rVV10 run on GeBiSbTe4 (R3m), freestanding sheet, N = 2 layers (remark: doubtful) finished: WF = 4.37 eV
WC run on InGa3C3(11-20) surface (P-6m2), 5.2 Å thick film finished: WF = 4.23 eV
r2SCAN meta-GGA run on L10 NiPd (P4/mmm), (110) surface, 9.4 Å film finished: WF = 4.88 eV
DFT-LDA run on HfZrC2 (P4/mmm), (110) surface, 4.6 Å film finished: WF = 3.29 eV
PBE+D3(BJ) run on MoVS3Te (Pm), freestanding sheet, 1 ML (remark: doubtful) finished: WF = 5.83 eV
rev-vdW-DF2 run on GeSb2SeTe3 (R3m), freestanding sheet, N = 2 layers (remark: doubtful) finished: WF = 4.48 eV
r2SCAN meta-GGA run on HfTa2Ge6(001) surface (C222), 20.5 Å thick film finished: WF = 4.26 eV
DFT (PBE) run on Sn2GeTe2Se4, freestanding sheet finished: WF = 5.25 eV
DFT (PBE) run on LiZn3(0001) surface (P6_3/mmc), 6.6 Å thick film finished: WF = 4.18 eV
DFT (PBE) run on ReTe2 (Pa-3), (110) surface, 9.2 Å film finished: WF = 4.49 eV
PBE+D3(BJ) run on WSTe (R3m), freestanding sheet, N = 3 layers (remark: doubtful) finished: WF = 2.97 eV
DFT (PBEsol) run on manganese thiophosphate, neutral V_P center in a sheet, 30-site supercell (remark: not the ground state) finished: WF = 5.17 eV
DFT (PBEsol) run on LaTiGe2(001) surface (Cmcm), 8.3 Å thick film finished: WF = 3.45 eV
RPBE run on silicon(IV) oxide, film, in (110) orientation,, ≈9 Å thick, O → S substitution at the outermost O sites finished: WF = 3.87 eV
r2SCAN meta-GGA run on ordered TaPtS3Te0.5Se0.5, freestanding sheet (remark: doubtful) finished: WF = 5.04 eV
r2SCAN meta-GGA run on Sr (Im-3m), (001) surface, 11.7 Å film finished: WF = 2.53 eV [measured: Sr (Fm-3m): work function 2.76 eV]